Computed values

Within HSE, As substituting for Ge (site 1 of 3) in Ba2Mg3AlGe4 [P-4m2] (25% As) is found to have a density of states N(E) averaged over approximately E<sub>F</sub> ± 0.4 eV of 0.188 states/eV per atom. Within r²SCAN, a neutral W vacancy in V2W2CN3 [Fmm2] (24-atom cell) is found to have a density of states N(E) averaged over approximately E<sub>F</sub> ± 0.4 eV of 0.231 states/eV per atom, a spin polarisation of the electronic states near the Fermi level of 23.79 %, a net spin magnetic moment per cell of 2.617 μB and a largest local spin magnetic moment μ<sub>spin</sub> of 0.855 μB. A neutral Sc vacancy (11-fold site) in Sc6PdSi2 [P31m] (27-atom cell) was studied in r²SCAN, where its density of states N(E) averaged over approximately E<sub>F</sub> ± 0.4 eV equals 1.009 states/eV per atom. Within r²SCAN, PdNi3Ga3Al [R3] is found to have a density of states N(E) averaged over approximately E<sub>F</sub> ± 0.4 eV of 0.346 states/eV per atom.